{"formula": "MgMoN2", "sg": "P63/mmc", "xc": "HSEsol", "calculated energy gap [eV]": 1.23}
{"formula": "Co₂FeO₄ (iron cobaltite)", "sg": "Imma, No. 74", "xc": "Boltzmann equation in r²SCAN+U", "remark": "without scattering by spins", "κ_L,max/κ_L,min at 300 K from the r²SCAN+U phonon BTE": 1.05, "r2SCAN+U BTE phonon thermal conductivity κ_ph in the direction of poorest heat conduction at 300 K [W/m-K]": 31.02, "average lattice thermal conductivity at 300 K from the Boltzmann transport equation with r2SCAN+U [W/m-K]": 31.71, "orientationally averaged lattice contribution to the thermal conductivity for a crystallite size of 50 nm at 300 K (DFT+U, r2SCAN functional) [W/m-K]": 9.7}
{"formula": "spinel Rh₂MgO₄", "xc": "a photodiode's simulation (drift-diffusion, with HSE06's gap and AMSET on r²SCAN's bands)", "photodiode 3 dB bandwidth [GHz]": 7.71, "bandwidth-efficiency product [GHz]": 7.71, "saturation current density J_sat [A/cm²]": 442.5, "quantum efficiency at a wavelength of 355 nm [%]": 100}
{"formula": "SrAl2O4", "sg": "P21", "xc": "HSEsol", "total magnetic moment per atom [μB/atom]": 0.00}